H/Ge(110) at a coverage of one H on every top-layer Ge atom, etch step Cl2(g) → Cl (on a further Ge) + Cl (on the site's own Ge), with the surface's Ge-Ge and Ge-Ge parted, and Ge-H formed (the first reaction of Cl2 near the Ge-Ge chain bond of (*Ge)(*GeH)2GeH), 1.36 nm² cell by r2SCAN+rVV10 (remark: not checked against measurements) → energy of adsorption before reaction (negative = favourable) -0.23 eV, energy of the product state with respect to the non-interacting reactants -1.23 eV
mono-Cl-terminated Si(100)-(2×1) (one Cl bonded to each dimer atom), etch step (*Ge)(*Si)(*SiCl)SiCl + Cl(g) → (*Si)(*SiCl)SiCl2 + *Ge• (Cl• breaking the Si-Ge back bond, from the Si side; Ge in place of one of the site's Si neighbours), 1.18 nm² cell by r2SCAN+rVV10 (remark: not checked against measurements; without the halogen atom's spin-orbit coupling) → adsorption energy of the reactant in the initial state, negative when bound -0.28 eV
fluorine-terminated m-ZrO$_{2}$(-111) with a F surface density of 18.0 nm⁻², ligand transfer F* + NbCl5 → Cl* + NbFCl4, which hands Cl to a top Zr atom (originally bonded to 5 F and 3 O), 1.33 nm² cell by ωB97M-V//r2SCAN+rVV10 (remark: not checked against measurements; the starting site has a lower form; the surface is metastable, as it has a lower form) → adsorption energy of the reactant in the initial state, negative when bound -0.88 eV, reaction energy before product desorption, relative to the separated reactants -0.46 eV, reaction energy from the separated reactants to the separated products, in the surface's lowest form found 0.12 eV
β-Si$_{3}$N$_{4}$(0001) surface with 6.0 F atoms and 6.0 NH groups per nm², etch step (*N)2SiF2 + CHF3(g) → (*N)SiF3 + *N(CHF2) (CHF3 breaking the Si-N back bond; once the site has reacted with 1 HF; the site also has a dative bond to *NH2), 1.50 nm² cell by rev-vdW-DF2//r2SCAN+rVV10 (remark: not checked against measurements) → energy of adsorption before reaction (negative = favourable) -0.23 eV, energy of the product state with respect to the non-interacting reactants 0.37 eV
otherwise uncovered (11-20) surface of GaN, reaction H2O(g) + C2H5* → OH* + C2H6(g) (exchange with a surface group; the molecule's H atom bonds to the surface group's C atom, and the rest of the molecule stays on the surface) at a surface Ga atom, a neighbouring N bears H, 1.14 nm² cell by RPBE//r2SCAN+rVV10 (remark: not checked against measurements) → ΔE$_{ads}$ before reaction (negative if bound) -0.95 eV, energy of the separated products relative to the separated reactants -0.38 eV, reaction energy from separated reactants to separated products, best site found -1.06 eV, reaction energy ΔE, separated reactants → adsorbed products (before desorption) -0.20 eV, desorption energy of the gaseous product -0.18 eV
amorphous HfF$_{4}$, ligand transfer F* + BBr3 → Br* + BFBr2, which hands Br to a top Hf atom (originally bonded to 6 F), 1.39 nm² cell by HSE06-D3(BJ)//r2SCAN+rVV10 (remark: not checked against measurements; one site of one small amorphous model) → adsorption energy of the reactant in the initial state, negative when bound -0.69 eV, ΔE (separated reactants → separated products) -0.54 eV, reaction energy before product desorption, relative to the separated reactants -0.76 eV, product desorption energy 0.22 eV
hydroxylated (0001) surface of α-Al$_{2}$O$_{3}$ with a bridging OH density of 15.3 nm⁻², reaction O-AlMe(OiPr)* + O3 → O-Al(OiPr)(CH2-OOOH)* (oxidant's insertion; following O-H* + AlMe2(OiPr) → O-AlMe(OiPr)* + CH4; the grafted Al is bonded to one O and one OH of the surface), 1.37 nm² cell by ωB97M-V//r2SCAN+rVV10 (remark: not checked against measurements; an electron probably moves on adsorption; its electronic state is in doubt; the surface has already gained unpaired spins) → ΔE$_{ads}$ before reaction (negative if bound) -0.99 eV
α-AlF3(01-12) with one added AlF3 unit, ligand transfer F* + Zn(acac)2 → acac* + ZnF(acac), which hands acac to the added Al atom (originally bonded to 5 F), 1.92 nm² cell by r2SCAN+rVV10 (remark: not checked against measurements) → adsorption energy of the reactant in the initial state, negative when bound -2.23 eV, reaction energy from the separated reactants to the separated products, in the surface's lowest form found -0.24 eV
ScF3(100) at its fivefold site, ligand transfer F* + AlCl(CH3)2 → CH3* + AlFCl(CH3), which hands CH3 to a top Sc atom (originally bonded to 5 F; already with 2 CH3 in place of as many F), 1.62 nm² cell by rev-vdW-DF2//r2SCAN+rVV10 (remark: not checked against measurements) → adsorption energy of the reactant in the initial state, negative when bound -2.04 eV
clean InN(10-10) surface, reaction GaCl3(g) → GaCl2* + Cl* (dissociative adsorption; GaCl2 goes to the N atom and Cl to the In atom) at two bonded surface atoms (bare In and bare N), 1.61 nm² cell by r2SCAN+rVV10 (remark: not checked against measurements) → ΔE$_{ads}$ before reaction (negative if bound) -3.61 eV, product energy referenced to the separated reactants, at the energetically preferred site found -0.80 eV
α-cristobalite SiO2(101) with 4.9 single silanols per nm², reaction O-SiH2(NHtBu)* + NH3 → O-SiH(NH2)(NHtBu)* + H2 (co-reactant's ligand exchange; following O-H* + SiH2(NHtBu)2 → O-SiH2(NHtBu)* + tBuNH2; the grafted Si is bonded to one O of the surface), 1.63 nm² cell by r2SCAN+rVV10 (remark: not checked against measurements) → pre-reaction adsorption energy (negative = energetically favorable) -0.68 eV, reaction energy with reactants and products at infinite separation -0.79 eV
hydroxylated monoclinic HfO2(-111), with 2.3 terminal OH and 2.3 bridging OH per nm², reaction O-Sn(NMe2)3* + H2O → O-Sn(NMe2)2(OH)* + HNMe2 (co-reactant's ligand exchange; following O-H* + Sn(NMe2)4 → O-Sn(NMe2)3* + HNMe2; the grafted Sn is bonded to two O of the surface), 1.31 nm² cell by ωB97M-V//r2SCAN+rVV10 (remark: not checked against measurements) → ΔE$_{ads}$ before reaction (negative if bound) -1.35 eV, energy of the separated products relative to the separated reactants -0.34 eV, reaction energy ΔE, separated reactants → adsorbed products (before desorption) -0.77 eV, desorption energy of the gaseous product 0.43 eV